First-principles data

Calculations on Pb2CdSn2S5 (R-3m, No. 166) (+1.5% biaxial strain in the (0001) plane, other dimensions held) with PBEsol yield an E_strained − E_unstrained of 4.689 meV atom⁻¹ and a half-trace of the in-plane stress tensor (compression negative) of 2.050 GPa. With r2SCAN, we obtain for BaLaS2F (P4/nmm) (-1% biaxial strain in the (100) plane) an E_strained − E_unstrained of 1.630 meV atom⁻¹ and a half-trace of the in-plane stress tensor (compression negative) of -0.996 GPa. With PET-OMat-S (machine-learned potential), we obtain for Lu3HfPd4 (Cm, No. 8) (+1.6% uniaxial strain along [001], other dimensions held) an E_strained − E_unstrained of 2.470 meV atom⁻¹ and a σ_uniaxial (tensile > 0) of 2.356 GPa. With PET-MAD-S 1.6 (machine-learned potential), we obtain for hexagonal CrSi2 (-3% biaxial strain in the (0001) plane, other dimensions held) an E_strained − E_unstrained of 31.34 meV atom⁻¹ and a half-trace of the in-plane stress tensor (compression negative) of -15.69 GPa. With PBEsol, we obtain for Ca3SeC3 (Cmmm, No. 65) (+1.5% uniaxial strain along [010]) an E_strained − E_unstrained of 2.187 meV atom⁻¹ and a σ_uniaxial (tensile > 0) of 2.323 GPa. Calculations on ZnMoN2 (P6_3/mmc, No. 194) (+1% biaxial strain in the (0001) plane, other dimensions held) with r2SCAN yield an E_strained − E_unstrained of 4.358 meV atom⁻¹ and a half-trace of the in-plane stress tensor (compression negative) of 7.083 GPa. With PBEsol, we obtain for B2NP (Pmc2_1, No. 26) (+3.6% biaxial strain in the (001) plane) an E_strained − E_unstrained of 39.62 meV atom⁻¹ and a half-trace of the in-plane stress tensor (compression negative) of 19.27 GPa. With PBEsol, we obtain for Cs2K2Mg4SbAs3 (I4mm) (+1.5% biaxial strain in the (001) plane) an E_strained − E_unstrained of 2.092 meV atom⁻¹ and a half-trace of the in-plane stress tensor (compression negative) of 0.733 GPa. Calculations on Y2BiO2 (I4/mmm, No. 139) (+2.4% biaxial strain in the (100) plane) with HSE06 (remark: doubtful) yield an E_strained − E_unstrained of 7.999 meV atom⁻¹. With PET-OMat-S (machine-learned potential), we obtain for Ni2CuAl (I4/mmm, No. 139) (+1% biaxial strain in the (001) plane, other dimensions held) an E_strained − E_unstrained of 2.551 meV atom⁻¹ and a half-trace of the in-plane stress tensor (compression negative) of 3.434 GPa. Calculations on GeSi3 (R3m) (+0.8% biaxial strain in the (0001) plane) with PET-OMAD-S (machine-learned potential) yield an E_strained − E_unstrained of 1.509 meV atom⁻¹ and a half-trace of the in-plane stress tensor (compression negative) of 1.449 GPa. With LDA, we obtain for SnGe4Se4Te (R3m) (-0.75% biaxial strain in the (0001) plane) an E_strained − E_unstrained of 0.852 meV atom⁻¹ and a half-trace of the in-plane stress tensor (compression negative) of -0.799 GPa. With PET-OMAD-S (machine-learned potential), we obtain for Cs2BaCaZnSe4 (Cm) (+2% biaxial strain in the (010) plane) an E_strained − E_unstrained of 2.327 meV atom⁻¹ and a half-trace of the in-plane stress tensor (compression negative) of 0.510 GPa. With r2SCAN, we obtain for half-Heusler NbIrGe (F-43m, No. 216) (-1.5% uniaxial strain along [111]) an E_strained − E_unstrained of 3.455 meV atom⁻¹ and a σ_uniaxial (tensile > 0) of -4.033 GPa. Calculations on InGa6P5As2 (R3m, No. 160) (-2.25% uniaxial strain along [11-20]) with PBEsol yield an E_strained − E_unstrained of 4.240 meV atom⁻¹ and a σ_uniaxial (tensile > 0) of -2.837 GPa. With SevenNet-0 (machine-learned potential), we obtain for PbCd2ZnSe4 (Pm, No. 6) (+2.4% biaxial strain in the (001) plane) an E_strained − E_unstrained of 5.048 meV atom⁻¹ and a half-trace of the in-plane stress tensor (compression negative) of 1.090 GPa.